DFT (LDA) predicts that intermetallic In3PbAl8 (space group P-3m1, no. 164) has a DOS near E_F (about ±0.4 eV) of 0.425 states/eV per atom.

LAK predicts that intermetallic Hf5Ga3 (space group P63/mcm, no. 193) (remark: doubtful: the average over energy may be far from the value at the Fermi level itself, and can even change the other way) has a DOS near E_F (about ±0.4 eV) of 0.603 states/eV per atom.

rev-vdW-DF2 predicts that zirconium tin telluride (ZrSnTe4) (space group P-3m1, no. 164) has a DOS near E_F (about ±0.4 eV) of 0.438 states/eV per atom.

DFT-r2SCAN predicts that Hf4NbC3N2 (space group Imm2, no. 44) has a DOS near E_F (about ±0.4 eV) of 0.247 states/eV per atom.

DFT-PBEsol gives gold lead phosphide (Au2PbP2) (space group Cmcm, no. 63) a DOS near E_F (about ±0.4 eV) of 0.325 states/eV per atom.

DFT-PBEsol predicts that ZrSnS2Te2 (space group P3m1, no. 156) has a DOS near E_F (about ±0.4 eV) of 0.297 states/eV per atom.

DFT-r2SCAN gives TiMo2ReS8 (space group Pmm2) a DOS near E_F (about ±0.4 eV) of 0.398 states/eV per atom.

PBE+D3(BJ) predicts that a neutral H interstitial in WVS4 (space group P-6m2) (24-atom cell) has a DOS near E_F (about ±0.4 eV) of 0.286 states/eV per atom, a spin polarisation of the electronic states near the Fermi level of -2.68 %, a net μ_spin per cell of 0.488 μ_B and a maximum local spin moment of 0.118 μ_B.

DFT-r2SCAN gives V_{Al}⁰ in Ga2AlPSb2 (space group P3m1, no. 156) (24-atom cell) a DOS near E_F (about ±0.4 eV) of 0.289 states/eV per atom.

DFT-PBEsol gives Si_{Mn}⁰ in calcium manganese silicide (CaMnSi) (space group P4/nmm, no. 129) (24-atom cell) a DOS near E_F (about ±0.4 eV) of 0.692 states/eV per atom, a spin polarisation of the electronic states near the Fermi level of -15.76 %, a net μ_spin per cell of 14.03 μ_B and a maximum local spin moment of 2.351 μ_B.

DFT-PBE gives a neutral P vacancy (site 1 of 2) in SrZrNi4P4 (space group C2/m) (30-atom cell) a DOS near E_F (about ±0.4 eV) of 0.447 states/eV per atom.

WC predicts that Ni (space group Fm-3m) has a DOS near E_F (about ±0.4 eV) of 1.565 states/eV per atom, a spin polarisation of the electronic states near the Fermi level of -66.90 % and a maximum local spin moment of 0.672 μ_B. As measured, it has an ordered moment of 0.6 μB (fcc, for Ni, 0 K, neutron diffraction).